Simulation summary

r²SCAN with spin–orbit coupling run on 19H-silicon carbide, electrons as charge carriers finished: peak relaxation-time-normalized power factor at room temperature = 6.3 ×10¹⁰ W/(m K² s), peak relaxation-time-normalized power factor at 600 K = 18 ×10¹⁰ W/(m K² s)
HSE06 with spin–orbit coupling run on HfRh₃B (space group Pm-3m, no. 221), hole carriers finished: peak relaxation-time-normalized power factor at room temperature = 32 ×10¹⁰ W/(m K² s), peak relaxation-time-normalized power factor at 600 K = 58 ×10¹⁰ W/(m K² s), peak relaxation-time-normalized power factor at 900 K = 84 ×10¹⁰ W/(m K² s)